[HISS] (100)-oriented tetragonal Fe₂Ge surface [I4/mmm], t_film = 7.6 Å: magnetic moment = 2.0 μ_B/atom
[WC] (100)-oriented tetragonal PuCu₂Si₂ surface [I4/mmm], t_film = 7.9 Å (remark: not the ground state): magnetic moment = 1.1 μ_B/atom
[HSE06 hybrid DFT] Pt4NiAg [P4/mmm]: magnetic moment = 0.3 μ_B/atom
[HSE06 hybrid DFT] (100)-oriented monoclinic Fe₃Pt₄Ni₂ surface [C2/m], t_film = 15.7 Å: magnetic moment = 1.5 μ_B/atom
[r2SCAN meta-GGA] (100)-oriented monoclinic Fe₄Pt₂Pd₂Ni surface [C2/m], t_film = 21.5 Å: magnetic moment = 1.7 μ_B/atom
[BEEF-vdW] Ti3Pd2PtIn3 [P-62m]: magnetic moment = 0.2 μ_B/atom
[r2SCAN meta-GGA] monoclinic Fe₂Co₈Ni₅Pd [Cm]: magnetic moment = 1.5 μ_B/atom
[PBEsol+D3(BJ)] orthorhombic CuGeO₃: magnetic moment = 0.2 μ_B/atom
[rMS-RPBEl] FeCu4S4 [I-42m]: magnetic moment = 0.4 μ_B/atom
[HSE06 hybrid DFT] (112̄0)-oriented hexagonal Mo₂Ru₃Ni surface [P6̄m2], t_film = 6.8 Å: magnetic moment = 0.2 μ_B/atom
[DFT (PBEsol)] (100)-oriented tetragonal CrIr₂Rh surface [I4/mmm], t_film = 5.7 Å: magnetic moment = 0.4 μ_B/atom
[HISS] Cs2MoOBr5 [I4mm]: magnetic moment = 0.1 μ_B/atom